With LDA, we obtain for Sn4S7Se (R3m, no. 160) (remark: doubtful: it includes the strain energy of another functional's geometry) a formation energy of -0.53 eV/atom. With GFN1-xTB (tight binding), we obtain for SnSi3CGe3 (Pm) (+3% biaxial strain in the (001) plane, other dimensions held) a density of states within about 0.2 eV of the Fermi level of 0.213 states/eV per atom, an energy relative to the unstrained cell of 15.88 meV/atom and a mean in-plane stress, positive in tension of 4.009 GPa. With MACE-MPA-0 (machine-learned potential), we obtain for PbAl2SnO6 (I-42m, no. 121) a volume of 10.9 Å³/atom. Calculations on YNbO4 (P-4m2, no. 115) with SCAN (remark: doubtful: it includes the strain energy of another functional's geometry) yield a formation energy of -3.22 eV/atom. Calculations on InGaAl2Sb4 (P-4m2, no. 115) (+2% uniaxial strain along [110], other dimensions held) with PBE+D3(BJ) yield a calculated band gap of 0.15 eV. Calculations on Li2HOCl (Pnma) with PBEsol yield a static dielectric constant of 4.3. Calculations on AlGa3N4 (Cc, no. 9) with GFN1-xTB (tight binding) yield an energy relative to the Cm order with 42% unlike pairs of 0.322 meV/atom. Calculations on Ti2Pt2GeSi (P-4m2, no. 115) (+1.5% biaxial strain in the (001) plane) with PBEsol yield a lattice constant a of 4.218 Å, a lattice constant c of 5.780 Å, a density of 9.475 g/cm³, a mean distance to the nearest neighbour of 2.549 Å, a shortest distance from Pt to its first shell of neighbours of 2.534 Å and a longest distance from Pt to its first shell of neighbours of 2.579 Å. Calculations on Sr2ZrSnO6 (Amm2, no. 38) with rigid-ion Morse (force field) yield a lowest optical phonon at the zone centre (negative if imaginary) of 81.06 cm⁻¹. With HSE06, we obtain for CuCl (I4_1/amd, no. 141) (+2.4% uniaxial strain along [100]) a calculated smallest direct gap of 2.804 eV. In the lab, unstrained CuCl (F-43m) shows a band gap of 3.4 eV (direct). With SevenNet-0 (machine-learned potential), we obtain for In5Ga2PAs6 (R3m, no. 160) an elastic constant C44 of 18.34 GPa. Calculations on BaPbZr2O6 (P4/mmm, no. 123) with HSE06@PBE yield a calculated smallest direct gap of 4.868 eV. With PBEsol, we obtain for ZrAgSi2 (P4/nmm) (+1.8% shear strain between [110] and [001]) a density of states within about 0.2 eV of the Fermi level of 0.406 states/eV per atom, an energy relative to the unstrained cell of 1.442 meV/atom and a shear stress of 1.552 GPa. With PBEsol, we obtain for TaCrAlC (P-3m1, no. 164) (at 20 GPa) a volume of 11.6 Å³/atom. With PET-OMat-S (machine-learned potential), we obtain for Fe2CoPd2 (I4mm, no. 107) (remark: without LO-TO splitting) a highest zone-center phonon of 240 cm-1. With LDA, we obtain for WSSe (P3m1) (remark: doubtful: it includes the strain energy of another functional's geometry) a formation energy of -0.79 eV/atom. With PBE, we obtain for SmMn16Co12 (I-43m, no. 217) a formation energy of 0.15 eV/atom. With PBE+D3(BJ), we obtain for Zn2PCl (P3m1, no. 156) (+2% biaxial strain in the (0001) plane) a volume of 22.8 Å³/atom. Calculations on HfMoCN (Pm, no. 6) with PBE (remark: doubtful: it includes the strain energy of another functional's geometry) yield a formation energy of -0.58 eV/atom. With LDA, we obtain for RbWN2F (P4/mmm) a density of states within about 0.2 eV of the Fermi level of 0.340 states/eV per atom. Calculations on NbW2C2N (P3m1, no. 156) with LDA yield a density of states within about 0.2 eV of the Fermi level of 0.216 states/eV per atom. Calculations on cubic NaNbO3 with PBE+D3(BJ)-ATM yield a shear modulus (Hill average) of 105.7 GPa, a Young's modulus (Hill average) of 267.0 GPa, an energy relative to the R-3 structure of 29.47 meV/atom, a Poisson's ratio (Hill average) of 0.263 and a longitudinal speed of sound in a polycrystal of 8.656 km/s. Calculations on WTi3O8 (C2/m, no. 12) (+1.5% biaxial strain in the (010) plane) with PBE yield a density of states within about 0.4 eV of the Fermi level of 0.470 states/eV per atom, a spin polarisation near the Fermi level of 24.30 %, a largest spin moment on one atom of 0.375 μB, an energy relative to the unstrained cell of 5.097 meV/atom and a mean in-plane stress, positive in tension of 5.165 GPa. Calculations on InSc2BN4 (P3m1, no. 156) with PBE (remark: without LO-TO splitting) yield a highest zone-center phonon of 1201 cm-1.